At the v2-sregTM level, PtRh<sub>2</sub>(101) [I4/mmm, No. 139] (slab thickness = 10.5 Å) shows an average DOS within approximately ±0.2 eV of the Fermi level of 1.587 states/eV per atom.

At the GGA-PBEsol level, Zn<sub>Cu</sub> in CuFHO [P2<sub>1</sub>/c, No. 14] (site fraction 1/8) shows a ΔE<sub>sub</sub> of -2.04 eV.

According to HISS, Zn<sub>Au</sub><sup>×</sup> (site 2 of 6) in Au<sub>10</sub>SrZn<sub>2</sub> [P-1, No. 2] (supercell size: 26 atoms) has an average DOS within approximately ±0.4 eV of the Fermi level of 0.233 states/eV per atom.

According to r2SCAN+D4, Li substituting for Al (4-fold site) in sillimanite (Al2SiO5) [Pnma] (1 in 8) has a cell spin magnetic moment of 2 Bohr magnetons and a maximum atom-resolved spin moment of 0.747 Bohr magnetons.

According to GGA-PBEsol, Cd<sub>In</sub> in rocksalt InN (site fraction 1/16) has an average DOS within approximately ±0.4 eV of the Fermi level of 0.286 states/eV per atom.

According to r²SCAN, V<sub>F</sub><sup>×</sup> (site 1 of 3) in AuF<sub>5</sub>Mg [P-1, No. 2] (supercell size: 28 atoms) has a cell spin magnetic moment of 1 Bohr magnetons and a maximum atom-resolved spin moment of 0.632 Bohr magnetons.

According to GGA-PBEsol, V<sub>Ge</sub><sup>×</sup> in GeScSe [P4/nmm, No. 129] (supercell size: 24 atoms) (remark: doubtful) has an average DOS within approximately ±0.4 eV of the Fermi level of 0.447 states/eV per atom.

At the r²SCAN level, Al<sub>2</sub>CoIrO<sub>8</sub> [Immm, No. 71] shows a formation energy per atom of -1.85 eV atom⁻¹.

According to HSE, Ag<sub>2</sub>Cu<sub>7</sub>(100) [C2/m, No. 12] (slab thickness = 10.4 Å) has a vacuum work function of 4.30 eV.

According to r²SCAN, B<sub>6</sub>Y [Pm-3m, No. 221] has an average DOS within approximately ±0.4 eV of the Fermi level of 0.117 states/eV per atom.

According to PET-OMAD-S (machine-learned potential), the (10-10) surface of TiRhAs [P-62m] (16.7 Å film) has an E<sub>surf</sub> of 1.96 J/m².

According to r²SCAN, CuKO<sub>2</sub>(100) [Cmcm, No. 63] (slab thickness = 4.5 Å) has an E<sub>surf</sub> of 0.24 J/m².

According to LDA, Ga<sub>15</sub>NiSb<sub>16</sub> [I-43m, No. 217] (remark: doubtful: the moment doesn't fit the electron count, so bands are partly filled on this k-mesh) has a maximum atom-resolved spin moment of 0.710 Bohr magnetons.

At the HSE level, BrClCuO<sub>2</sub>Sr<sub>2</sub>(100) [I4mm, No. 107] (slab thickness = 9.8 Å) shows an average DOS within approximately ±0.2 eV of the Fermi level of 0.175 states/eV per atom.

According to WC, V6MoWMn8 [Fmmm] has an average DOS within approximately ±0.4 eV of the Fermi level of 0.812 states/eV per atom.

According to r²SCAN, Hf<sub>Ti</sub> (next to 2 Al and 10 Ti) in AlTi<sub>8</sub> [I4/mmm, No. 139] (site fraction 1/24) has a ΔE<sub>sub</sub> of 0.19 eV.